DFT results

According to PBE+D3(BJ), Mo3SeS5 (Cm) has a volume of 17.6 Å³/atom.
According to DFT-PBEsol, a GeZrO$_4$(010) slab (No. 65) (d$_{slab}$ = 6.7 Å) has an ionization potential of 7.52 eV.
At the DFT (r2SCAN) level, LiPd$_2$Sn (No. 225) shows a DOS within ~0.2 eV of E$_F$ of 0.380 states/eV per atom and an average Fermi velocity of 9.125 10⁵ m/s.
According to PBE+D3(BJ), Hf3TiS8 (P2/m) has a volume of 20.8 Å³/atom.
At the DFT-PBE level, a neutral Al vacancy in AgAl (P-6m2) (36-atom cell) shows a DOS within ~0.4 eV of E$_F$ of 0.236 states/eV per atom.
At the DFT-PBEsol level, a neutral vacant tellurium site in a sheet of Al$_2$TeSe (36 atoms per supercell) (remark: doubtful) shows an electron affinity of 4.23 eV.
At the DFT-PBE level, a tin dopant on an aluminum site in GaAl (No. 166) (1 of 16 replaced) shows a cell parameter a of 2.935 angstrom, a lattice parameter c of 14.41 angstrom, a ⟨d⟩ from the doped site to its 12 NNs of 3.025 angstrom and a relative change in volume per atom of 2.539 %.
At the DFT-PBEsol level, Mo$_2$Co (No. 140) shows a bulk elastic modulus of 286 GPa.
At the DFT-PBE level, In substituting for Pb in Li3Pb (Fm-3m) (1 in 8) shows a DOS within ~0.4 eV of E$_F$ of 0.319 states/eV per atom.
At the DFT-PBEsol level, an AuAl(001) slab (No. 62) (d$_{slab}$ = 12.5 Å) shows a surface formation energy of 1.36 J/m2.
At the DFT-PBEsol level, AuAg$_3$ (No. 166) shows a formation energy per atom of -0.02 eV atom⁻¹.
At the r²SCAN+D3(BJ) level, a nanosheet of BiSbSeTe$_2$ (remark: doubtful) shows an ionization potential of 5.22 eV.